Calculated properties

## monoclinic HfO$_{2}$, substitutional Tc on the Hf site, charge -2, spin 1/2, about C1 symmetry, nucleus: Tc with 6 O at 2.07 to 2.33 Å, part of the defect and with the most spin
PBEsol on HSE06 geometries results
remark: transition-metal guests' couplings missed their lab check; the orbital term is left out, and may be large
⁹⁹Tc Fermi-contact hyperfine constant: -239 MHz
technetium-99 anisotropic hyperfine coupling b (A∥ = a + 2b): 110 MHz

## tetragonal TiSrO$_{3}$, substitutional Tc on the Ti site, charge -1, spin 1, about C2h symmetry, nucleus: Tc with 6 O at 1.98 to 2.02 Å, part of the defect and with the most spin
DD-PBE0 on HSE06 geometries results
remark: transition-metal guests' couplings missed their lab check; some of the distortion may be the host's own; the orbital term is left out, and may be large
⁹⁹Tc Fermi-contact hyperfine constant: -367 MHz
technetium-99 anisotropic hyperfine coupling b (A∥ = a + 2b): 40.7 MHz

## rutile GeO2 (P42/mnm), Tc on Ge's site, charge +1, spin 1, about C2h symmetry, nucleus: Tc with 6 O at 1.91 to 1.94 Å, part of the defect and with the most spin
PBEsol on HSE06 geometries results
remark: transition-metal guests' couplings missed their lab check; the ground state is unsure; the orbital term is left out, and may be large
⁹⁹Tc Fermi-contact hyperfine constant: -177 MHz
technetium-99 anisotropic hyperfine coupling b (A∥ = a + 2b): 53.6 MHz